Calculated properties

Calculations on W substituting for Ti in ZrTiPd2Cu2Al2 (P-4m2) (1 in 4) with PET-MAD-S 1.6 (machine-learned potential) yield a substitution energy E_sub of 2.6 eV. With r²SCAN+D3(BJ), we obtain for an oxygen-for-sulfur substitution (O_S) (site 1 of 3) in Pt3TeS3Se2 (P3m1, trigonal) (substituted fraction x = 1/12) an a of 3.678 Å, a c-axis lattice parameter of 15.25 Å, a mean distance between the dopant and its 3 nearest neighbours of 2.250 Å and a ΔV_atom/V_atom of -1.112 %. With DFT-PBEsol, we obtain for Tl substituting for Sn (site 3 of 3) in Sn3Ge13 (Cm) (1 in 6) a substitution energy E_sub of 0.9 eV. With vdW-DF2, we obtain for a neutral vacancy on the lithium sublattice (V_Li) in tetragonal antiperovskite Li2HOCl (calculated in a cell of 40 atoms) a cell spin magnetic moment of 0.999 Bohr magnetons and a largest on-site spin moment of 0.236 Bohr magnetons. With r²SCAN+rVV10, we obtain for full-Heusler TiFe2Si(110) (film thickness 6.0 Å) (remark: doubtful) a specific surface energy of 3.3 J m-2. With HISS, we obtain for Ti2TaGe6(001) (C222, orthorhombic) (film thickness 13.5 Å) an electron work function of 4.2 eV. With DFT-r2SCAN, we obtain for a neutral Ni vacancy (next to 8 Al) in IrNi3CuAl5 (P4mm) (40-atom cell, from the pure elements) a formation energy of 1.2 eV. Calculations on neutral silicon on the platinum site (Si_Pt) in Nb2PtSi2 (P4/mbm, tetragonal) (calculated in a cell of 30 atoms) with DFT-r2SCAN yield a near-Fermi-level density of states (DOS, window half-width ≈ 0.4 eV) of 0.518 states/eV per atom.